Computed values

According to r2SCAN+rVV10, a Zr atom (bonded to 4 Cl, and to 4 Rh of the surface) of intact adsorbed ZrCl4 on bare Rh(111) slab (θ = 1.01 nm⁻²) has a shortest Zr-Cl bond distance of 2.51 Å, a longest Zr-Cl bond distance of 2.57 Å, a minimum adsorbate–substrate bond length d(Zr–Rh) of 2.35 Å, a longest adsorbate–surface Zr–Rh bond of 3.24 Å and a height h above the top non-H atom of the adsorbate-free slab of 2.2 Å.